Simulation summary

Crystal	System	Method	Remark	Trap energy E_T − E_V for the +2/+1 transition, with E_V of 4H-SiC [eV]	Trap energy E_T − E_V for the +1/0 transition, with E_V of 4H-SiC [eV]
N on C's site with added H near the interface of nitrided SiO2 on the polar faces of 4H-SiC	3.8 Å deep on the 4H-SiC side of interface 1, nitrided SiO2/Si-face 4H-SiC(0001)	r2SCAN meta-GGA	one site in one model; a metastable level in HSE06; its depth differs with its charge; the same calculation in HSE06 missed its lab check	1.18	0.46